At the r2SCAN+rVV10 level, MgSb2F12 (space group C2) shows a NN Sb–F separation of 1.85 Å and a NN Mg–F separation of 2.00 Å. According to r2SCAN, a (102)-oriented CuHg$_{2}$GaS$_{4}$ surface (space group I-4, tetragonal) (top layer S, then CuHg$_{2}$GaS$_{2}$, from the bulk band edges) has an electron affinity (EA) of 5.2 eV. At the r2SCAN with HSE06 band edges level, F at the O position (FO) in CsNa$_{8}$B$_{21}$O$_{36}$ (space group I-4, tetragonal) (8g site at (0.1, 0.79, 0.96), under growth conditions most favorable to the defect) shows a defect formation energy at mid-gap of 0.39 eV. At the r2SCAN level, a pair made of a Hf-site vacancy and W at the Hf position (VHf–WHf) in ordered Hf$_{0.5}$Zr$_{0.5}$O$_{2}$ (space group Pc, monoclinic) (compositionally ordered alloy) (remark: W_Hf–v_Hf(-5) may not be converged; some electrons of W_Hf–v_Hf(-7) may be the host's own; W_Hf–v_Hf(-7) may not be converged; W_Hf–v_Hf can rearrange into a lower defect; a level of W_Hf–v_Hf may be missing) shows a (5-/7-) CTL above the VBM of 4.45 eV. At the r2SCAN+rVV10 with HSE06 band edges level, C on As's site in BaCaMgAsP (space group Cmc21) shows an emission FWHM at room temperature for hole capture in charge state -1 of 0.32 eV. According to r2SCAN, a random solid solution of (La$_{x}$Bi$_{1-x}$)$_{2}$Sn$_{2}$O$_{7}$ (x = 0.65) (space group Fd-3m, cubic) (remark: The cell didn't keep the structure that is given, since the atoms of one kind of site moved 0.21 Å together, so its values are those of a distorted form) has a heat of mixing of -8.5 meV per atom, a symmetric Margules parameter W of -0.206 eV per shared site, a D$_{calc}$ of 7.30 g/cm3 and a deviation from Vegard's law, (V − V$_{Vegard}$)/V$_{Vegard}$ of 0.7 %. According to r2SCAN+rVV10, a (100)-oriented NaBr·2H$_{2}$O surface (space group P2$_{1}$/c, monoclinic) (top layer 2 H, then Br) has an E$_{surf}$ of 0.2 J/m2. According to r2SCAN, In on Si's site next to Zn on Si's site in diamond cubic Si (space group Fd-3m) has an E$_{bind}$ for In$_{Si}$′ + Zn$_{Si}^{×}$ ⇌ (In$_{Si}$–Zn$_{Si}$)′ (positive if bound) of 1.07 eV.